Computed values

Crystal; Space group; System; Functional; Surface formation energy [J/m2]
orthorhombic Ba2BiNbO6; Cmc21, No. 36; (010) surface; r²SCAN; 0.48